With r²SCAN+rVV10, we obtain for GeH4/α-cristobalite SiO2(101), single-silanol density 4.9 nm⁻² (coverage 0.61 per nm², intact) a d_min(H_ads···H_surf), nonbonded of 2.00 Å and a largest change in germanium-hydrogen bond length on adsorption of 0.010 Å. Calculations on an O atom (neighbours In at 2.06 Å (which has 5 O), In at 2.09 Å (6 O), In at 2.10 Å (5 O)) in a-InGaZnO (In:Ga:Zn = 10:1:1) (defect-free, quenched sample 1) with r²SCAN ΔSCF (remark: not checked against measurements; a learned potential made the glass) yield a ΔBE(O 1s) relative to the O mean in the defect-free film of 0.01 eV. With rev-vdW-DF2, we obtain for breakdown of OCH(O)NCHO already adsorbed on copper (111) into NCHO* and HCOO* a N-C bond length in the transition state (breaking bond) of 1.92 Å, an absolute value of the transition-state imaginary frequency, frozen slab of 309 cm-1, a net atomic Bader charges summed over the adsorbate in the transition state of -1.60 e and a zero-point energy correction to the forward activation energy of -0.07 eV. With HSE06-D3(BJ)//r²SCAN+rVV10, we obtain for the reaction N-H* + Ta(NMe2)5 → N-Ta(NMe2)4* + HNMe2 (Ta(NMe2)5 = pentakis(dimethylamido)tantalum) on amorphous Si3N4 with 4.3×10¹⁴ cm⁻² NH2 and 4.3×10¹⁴ cm⁻² NH (1.16 nm² cell) (remark: r2SCAN+rVV10 missed its lab check on barriers; its edge-sharing tetrahedra may be unusually reactive; one patch of a glass that a learned potential made; the slab has a lower form) an E_TS − E_IS, with the adsorbed state as initial state (IS) of 0.64 eV and a ΔE_TS (vs. separated reactants) of -0.52 eV. Calculations on the initial uptake of tetrakis(dimethylamido)hafnium after the inhibitor methanesulfonic acid (100 Pa; a full layer wherever it stays) on bare W(110) versus amorphous Si3N4 with surface densities of 4.3 nm⁻² NH2 and 4.3 nm⁻² NH (precursor at 10 Pa) with transition-state theory on r²SCAN+rVV10 (no better than guessing on published processes) (remark: this method missed its lab check on sticking probabilities; first steps on ideal surfaces, not a film's selectivity; one patch of a glass that a learned potential made; the limits are for a further step that takes 1 s or no time; the slab has a lower form; this approach missed its lab check on selectivity; uptake on Si3N4 is rough; uptake on W(110) is rough) yield a lower bound on the uptake rate on W(110) relative to that on Si3N4 at 150 °C, as log10 of -21.4, a lower bound on the uptake rate on W(110) relative to that on Si3N4 at 250 °C, as log10 of -17.4, an upper limit of log10 of the uptake rate on W(110) over that on Si3N4 at 150 °C of 9.8 and an upper limit of log10 of the uptake rate on W(110) over that on Si3N4 at 250 °C of 7.8. With r²SCAN+rVV10, we obtain for the reaction [C6H5N]H* + Ru(EtCp)(NC4H4) → [C6H5N]Ru(NC4H4)* + EtCpH (Ru(EtCp)(NC4H4) = (ethylcyclopentadienyl)(pyrrolyl)ruthenium) at a full inhibitor layer of aniline (bound by aniline → C6H6N* + ½ H2; 1.9 per nm²) on bare ruthenium(0001) (1.57 nm² cell) (remark: other bonds change too) an interatomic distance between the reacting hydrogen and carbon atoms at the transition state of 1.30 Å, an interatomic distance between the reacting ruthenium and nitrogen atoms at the transition state of 1.98 Å, an interatomic distance between the reacting nitrogen and hydrogen atoms at the transition state of 1.41 Å, a reacting Ru-C distance at the transition state, shortest of 5 of 2.27 Å and a longest reacting Ru–C distance at the TS (of 5) of 3.34 Å. Calculations on the transition structure for RhHCl2(CO) formation from RhCl(CO) and HCl by gas-phase oxidative addition (triplet path) with ωB97X-D3(BJ) yield a r_Cl–H (breaking bond) of 1.78 Å, a Cl-H Mayer bond order (breaking bond) of 0.28, an incipient Rh–Cl bond distance of 2.32 Å, a Mayer bond order (MBO) of the Rh–Cl bond being formed of 0.77, an incipient Rh–H bond distance of 1.55 Å and a Mayer bond order (MBO) of the Rh–H bond being formed of 0.67. With rev-vdW-DF2, we obtain for atomic Cl adsorbed on Al/Ir-terminated IrAl(110) a nearest surface Ir distance from adsorbate Cl of 2.50 Å and a nearest surface Al distance from adsorbate Cl of 2.56 Å.